HfZrCdC in Amm2, orthorhombic, +3.38% shear strain between [100] and [010] by SevenNet-0 (machine-learned potential) → elastic strain energy 2.597 meV per atom, shearing stress 1.391 GPa
SiGe in P-6m2, hexagonal, -0.75% biaxial strain in the (10-10) plane by Tersoff (force field) → elastic strain energy 1.417 meV per atom, direction-averaged in-plane stress σip (positive for tension) -1.437 GPa
MoIrNi in P21/m, -1.5% biaxial strain in the (001) plane by SevenNet-l3i5 (machine-learned potential) (remark: doubtful: it relaxed to a cell whose proportions differ from the given one's by over 8%) → elastic strain energy 2.548 meV per atom, direction-averaged in-plane stress σip (positive for tension) -2.037 GPa
scheelite-type zirconium(IV) silicate, +1.5% biaxial strain in the (110) plane by CHGNet 0.3.0 (machine-learned potential) → elastic strain energy 5.102 meV per atom, direction-averaged in-plane stress σip (positive for tension) 5.035 GPa
Co5Ni3Pt2 in Amm2, +2.25% shear strain between [010] and [001] by EAM (force field) → elastic strain energy 0.933 meV per atom, shearing stress 1.172 GPa
rock-salt yttrium(III) nitride in Fm-3m, cubic, +1.5% uniaxial strain along [001], other dimensions held by TM → elastic strain energy 3.085 meV per atom, uniaxial stress (tension positive) 4.672 GPa
TaMn2Ga in P4/mmm, tetragonal, +2.4% biaxial strain in the (001) plane by PET-OMat-S (machine-learned potential) → elastic strain energy 11.47 meV per atom, direction-averaged in-plane stress σip (positive for tension) 5.144 GPa
Sc3S2 in R-3m, -3% biaxial strain in the (10-10) plane by PET-OMAD-S (machine-learned potential) → elastic strain energy 16.33 meV per atom, direction-averaged in-plane stress σip (positive for tension) -4.779 GPa